{"compound": "Sr2ScWO6", "space_group": "No. 2", "method": "r2SCAN+U", "mean Bader basin volume (Sr) [Å³]": 16.1, "mean Bader basin volume (Sc) [Å³]": 8.1, "mean Bader basin volume (W) [Å³]": 9.4, "mean Bader basin volume (O) [Å³]": 13.3}
{"compound": "CrPuO6", "space_group": "No. 5", "method": "r2SCAN+rVV10 shifted to the HSE06 gap", "refractive index at long wavelengths": 2.19, "electronic permittivity": 4.80, "refractive index at 589 nm": 2.29, "birefringence at long wavelengths": 0.418, "birefringence at 589 nm": 0.514, "Abbe number": 14}
{"compound": "YAlCO", "space_group": "No. 186", "method": "r2SCAN", "energy above hull [meV/atom]": 23, "cohesive energy [eV/atom]": 6.38, "density [g/cm³]": 4.46}
{"compound": "K2Ga2As2O7", "space_group": "P-3m1", "method": "r2SCAN", "electron density of states mass [m_e]": 3.0, "effective density of conduction states at 300 K [per cm³]": 1.3e+20, "distance to the next conduction band [eV]": 0.69, "hole mass [m_e]": 4.4, "hole density of states mass [m_e]": 12, "effective density of valence states at 300 K [per cm³]": 9.9e+20}
{"compound": "V5Fe6Ga", "space_group": "No. 71", "method": "r2SCAN", "field gradient Vzz (Ga) [×10²¹ V/m²]": 0.92, "field gradient's asymmetry (Ga)": 0.95, "quadrupole coupling size (Ga) [MHz]": 3.79, "highest NQR line (Ga) [MHz]": 2.16}
{"compound": "Ba6PoSe5", "space_group": "C2/m", "method": "r2SCAN+rVV10", "mean Bader charge (Ba) [e]": 1.43, "mean Bader charge (Po) [e]": -1.34, "mean Bader charge (Se) [e]": -1.45}
{"compound": "Na2FeTeO6", "space_group": "No. 146", "method": "r2SCAN+U", "electrons per atom (filled shells, O 2p)": 5.0, "band centre from the valence band top (filled shells, O 2p) [eV]": -2.76}
{"compound": "SrPtSb", "space_group": "No. 194", "method": "r2SCAN+rVV10", "formation energy [eV/atom]": -1.05}
{"compound": "YMoB4", "space_group": "No. 55", "expt.": "band gap = 0.28 eV (resistivity vs temperature)", "method": "HSE06", "calculated least direct gap [eV]": 0.64, "calculated band gap with spin-orbit coupling [eV]": 0.52}
{"compound": "LaNiCuGa5", "space_group": "Imm2", "method": "r2SCAN", "calculated band gap [eV]": 0.00}
{"compound": "La4MgGa3", "space_group": "No. 123", "method": "r2SCAN", "volume [Å³/atom]": 27.8}
{"compound": "BaZn2O3", "space_group": "No. 71", "method": "r2SCAN", "shear modulus [GPa]": 55.7, "Young's modulus [GPa]": 146, "Poisson ratio": 0.31, "density [g/cm³]": 6.59, "hydrostatic bulk modulus [GPa]": 128, "universal anisotropy index": 0.61}
{"compound": "AgMg2NpO6", "space_group": "No. 146", "method": "r2SCAN", "r2SCAN gap without the coupling [eV]": 0.62}
{"compound": "SrLaCuGaO5", "space_group": "No. 8", "method": "r2SCAN", "mean spins with what they induce (Cu) [μB]": 0.63}
{"compound": "TaRuIrPt", "space_group": "Pmmm", "method": "r2SCAN", "resistivity times mean free path along worst axis [×10⁻¹⁶ Ω m²]": 15.3}
{"compound": "K6InTe4Cl", "space_group": "No. 186", "method": "HSE06", "calculated least direct gap [eV]": 2.90, "calculated band gap with spin-orbit coupling [eV]": 2.70, "calculated least direct gap with spin-orbit coupling [eV]": 2.70}